formula; space group; system; functional; remark; result
Al3Sc (scandium trialuminide); Pm-3m; L1_2 phase, under uniaxial tensile stress along [221]; PBEsol; not checked against measurements; engineering tensile strain at peak stress 17.5 %
rutile GeO2 (P42/mnm) with Cl on 2.08% of the O sites (1.5×10²¹ cm⁻³); -; periodic array of neutral dopants, at the undoped r2SCAN lattice, no spin-orbit coupling; TASK on r²SCAN geometries; the same calculation in HSE06 missed its lab check; computed ΔE_g on doping (host-like band edges) -0.040 eV
amorphous phase of ZrSiO4; -; reaction Si-O + NH3 → Si-NH2 + H-O of one molecule with one Si-O bond, one typical bond, r(Si–O) = 1.68 Å, CN(attacked Si) = 4 O, CN(leaving O) = 2 Si + 1 Zr, θ at O = 87°, 123° relative to the bond; r²SCAN+rVV10; "this method missed its lab check on reaction energies; a learned potential made the glass; other bonds change too; the search is unsure in glasses with a metal"; energy of reaction from the separated gas molecule and glass, negative when energetically favored 0.90 eV
monoclinic HfO2; P21/c; Sn on Hf's site next to interstitial O, charge +1, spin 1/2, about C1 symmetry, nucleus: Sn with 7 O at 2.03 to 2.40 Å, part of the defect, 2.84 Å from the atom with the most spin; HSE06; the isotropic part lacks core polarization; "smallest-magnitude ¹¹⁹Sn A-tensor principal component 0.88 MHz; ¹¹⁹Sn hyperfine A-tensor eigenvalue with the second-largest absolute value -2.09 MHz; tin-119 hyperfine tensor eigenvalue with the largest absolute value -18.4 MHz"
near-interface V_Si at SiO2/4H-SiC(1-100); -; 1.0 Å deep in the 4H-SiC at interface 1, bonded to 3 C atoms and 1 O atoms; TASK; "one site in one model; one charge is only metastable; the defect moves or rebonds away from this site; includes a wider rearrangement of the stack; its rebonding leaves an atom further out short of a bond; the same calculation in HSE06 missed its lab check"; thermodynamic charge-state transition energy (-1/-4) measured from the valence band top of 4H-SiC 3.45 eV
rhombohedrally stacked H-WTe2 bilayer (AbA/BcB from bottom to top); -; site letters run upward through the stack, cations lowercase and anions uppercase; rev-vdW-DF2; "not checked against measurements; sensitive to the choice of valence shells"; spacing of the atomic planes bounding the van der Waals gap 3.463 Å
ZrSi2 (zirconium disilicide); Cmcm; one S atom captured by the Si monovacancy, minimum-energy V_Si site, S neighbors: 8 Si + 4 Zr, incl. E_f(V_Si), μ_S from S2(g), μ_Si from elemental Si; r²SCAN+rVV10 on rescaled r²SCAN geometries; not checked against measurements; "solution energy E_sol excluding zero-point energy -0.39 eV; E_sol incl. r2SCAN ZPE -0.38 eV"
gas-phase dissociation Sc(allyl)3⁻ → Sc(allyl)2 + allyl⁻; -; -; ωB97M-V//ωB97X-D3(BJ); not checked against measurements; energy change on dissociation at 0 K 2.89 eV
GaAlAs2:Cd (P-4m2, [Cd] = 3.4×10²⁰ cm⁻³, 3.12% of Al sites); -; chemically ordered alloy, periodic neutral impurities, r2SCAN lattice of the undoped host, spin-orbit coupling neglected; TASK on r²SCAN geometries; the same calculation in HSE06 missed its lab check; computed ΔE_g on doping (host-like band edges) -0.085 eV
α-Ga2O3 (R-3c) with Nb on 6.25% of the Ga sites (2.6×10²¹ cm⁻³); -; periodic array of neutral dopants, at the undoped r2SCAN lattice, no spin-orbit coupling; TASK on r²SCAN geometries; not checked against measurements; "v_doped/v_undoped (conduction band velocity, supercell folding corrected, at the filling level for one electron per dopant) 0.86; unfolded conduction-band spectral weight at the Fermi level expected for one electron per dopant 77 %; relative Nb weight in conduction-band states at the one-electron-per-dopant filling level 12 %; projected weight of the undoped conduction band on the atom to be replaced, at the level one electron per dopant would reach 3.3 %"
Si•(Si₂Ge) dangling bond near the HfO2/SiO2/Si0.75Ge0.25(001) interface with the Si0.75Ge0.25 held to the Si in-plane lattice; -; 0.4 Å into the Si0.75Ge0.25 from interface 1, the upper (001) face of Si0.75Ge0.25 against SiO2, total charge 0, reaction: Si-H + H′2 → Si-H′ + HH′; RPBE; "one path at one site in one model; more than one step, with one saddle converged; the same calculation in HSE06 missed its lab check"; "barrier for the forward reaction 2.61 eV; E_TS − E_FS 2.27 eV"
diamond-cubic Ge; Fd-3m; B on Ge's site next to a vacancy of Ge, net spin 1 μB at charge 0 and 0 μB at charge -1; HISS; "the spin is unsure; a lower electronic state was found; the pair isn't bound at some charges; other motions may carry the capture; such barriers missed their lab check, and real ones can be far lower"; electron capture barrier from Marcus theory (initial charge state 0) 0.26 eV
I adsorbed on clean Al(100), coverage 12.6 nm⁻²; -; reaction 1/2 I2(g) → I(surface), 1.27 nm² supercell; rev-vdW-DF2//r²SCAN+rVV10; "r2SCAN+rVV10 missed its lab check; a lower structure may exist; a rebuilt layer, which a real surface needn't reach"; "average reaction energy from zero to this coverage -1.20 eV; mean energy change of the reaction on going from 9.4 nm⁻² to this coverage -0.74 eV"
bare Si(111) reconstructed 2×2 with adatoms and rest atoms; -; C atom (bonded to 2 H, C and S) of intact adsorbed EtSH, areal coverage of 0.65 per square nanometer; HSE06 ΔSCF on r²SCAN+rVV10 geometries; "its lab check passed, but had no case like this; the real surface's full reconstruction is left out; at best metastable, as a reacted form is lower; less sure, as electrons probably drifted into a level that the hole pulls down"; C 1s binding energy (referenced to the vacuum level of the adsorbate-free surface, calibrated to one measured line) 291.12 eV
hexagonal lanthanum oxide; -; Cr_{La} defect, charge +1, spin 1, about C3v symmetry, nucleus: O with 1 Cr at 1.77 Å and 3 La at 2.62 to 2.69 Å, 1.77 Å from the atom with the most spin, mean of 3 alike; HSE06; -; "a_iso(¹⁷O) 1.33 MHz; ¹⁷O anisotropic HFCC A_aniso (A∥ = A_iso + 2A_aniso) -6.28 MHz; oxygen-17 quadrupole coupling constant (QCC) -2.51 MHz; η_Q 0.76; site spin magnetisation (Voronoi-cell integration) 0.013 electrons; N_s↑ − N_s↓ in the atom's PAW sphere -0.001 electrons"
short-circuited HfN(111)/Ga0.67Sc0.33N(0001)/HfN(111) capacitor with a wurtzite film and N-terminated electrodes; -; idealized single-domain stack with sharp interfaces, film of 8 cation planes with minority cations ordered in zigzag chains, its in-plane lattice imposed on HfN (NaCl prototype); PBEsol with a finer k-mesh on r²SCAN+rVV10 geometries; "the same calculation in HSE06 missed its lab check; an electrode reconstructed"; "electron barrier Φ_e at the interface with negative bound polarization charge 2.50 eV; electron barrier Φ_e at the interface with positive bound polarization charge 1.08 eV; hole Schottky barrier height with polarization pointing away from the interface 0.47 eV; hole injection barrier at the electrode to which the polarization points 1.89 eV"